Calculations on half-Heusler SnPdZr with PET-MAD-S 1.6 (machine-learned potential) yield a G$_{Hill}$ of 57.97 GPa, a polycrystalline Young's modulus (Hill) of 150.1 GPa, an elastic tensor component C$_{11}$ of 189.4 GPa, an elastic tensor component C$_{12}$ of 88.41 GPa, an elastic tensor component C$_{44}$ of 63.56 GPa and a Poisson's ratio (Voigt–Reuss–Hill average) of 0.295. With DFT (PBEsol), we obtain for ZnGeN2 (R3m) (on the lattice of ZnSiN2) a mean NN distance of 1.832 Å and a Ge-site bond distance averaged over the first neighbor shell of 1.760 Å. With DFT (PBEsol), we obtain for CuAgIn$_{2}$ (P-6m2) a volume per atom of 18.7 A^3/atom. With DFT (PBEsol), we obtain for PtNi$_{3}$ (R-3m) a crystal density of 12.96 g cm⁻³, a mean NN distance of 2.472 Å, a unit-cell parameter a of 2.599 Å, a c-axis lattice parameter of 24.39 Å and an average nearest-neighbor distance at the 12-coordinate Pt site of 2.612 Å. Calculations on ScYLa$_{2}$O$_{6}$ (Amm2) (under an applied pressure of 10 GPa) with DFT (PBEsol) yield a volume per atom of 13.8 A^3/atom. Calculations on Ni$_{2}$CuO$_{4}$ (Fd-3m) with WC yield a net magnetic moment μ of 0.11 μB/atom. With MACE-MPA-0 (machine-learned potential), we obtain for Hf$_{2}$SrBaO$_{6}$ (I-42m) (remark: without LO-TO splitting) an ω$_{max}$(Γ) of 769 cm⁻¹. Calculations on Fe$_{2}$Ni (Fm-3m) with DFT (LDA) yield a lowest q = 0 optical phonon frequency ν$_{opt}$ (minus sign if imaginary) of 202.6 cm⁻¹. Calculations on MoMn (R-3m) with DFT (PBE) (remark: not the ground state) yield a N(E) within ~0.2 eV of E$_{F}$ of 1.247 states/eV per atom, a mean Fermi speed of 3.846 10⁵ m/s, a spin polarisation near the Fermi level of 0.08 % and a maximum spin magnetic moment on a single atom of 1.717 μB. With DFT (PBE), we obtain for Cr2PI (Pmn21) (+1% uniaxial strain along [001]) a volume per atom of 20.0 A^3/atom. With revPBE+D3(BJ), we obtain for Cd2PbSSe2 (I-4m2) a CBM effective mass of 0.24 m_0. With GFN1-xTB (tight binding), we obtain for MoNbS$_{4}$ (P-6m2) (under biaxial strain of +2% in the (0001) plane) a Fermi-level density of states of 1.032 states/eV per atom, an E(ε) − E(0) of 7.203 meV atom⁻¹ and a mean biaxial stress (tension positive) of 3.115 GPa.